Computed values

At the PBEsol on HSE06 geometries level, the C_Ge–N_Ge pair in Ge-I (at the measured lattice, charge 0, spin 1/2, about C3v symmetry, nucleus: Ge with 4 Ge at 2.44 to 2.45 Å, 6.4 Å from the atom with the most spin, mean of 3 alike) (remark: the isotropic part lacks core polarization) shows an isotropic hyperfine coupling A_iso of the ⁷³Ge nucleus of -1.31 MHz and a b(⁷³Ge) (hyperfine tensor with A∥ = a + 2b) of -0.68 MHz.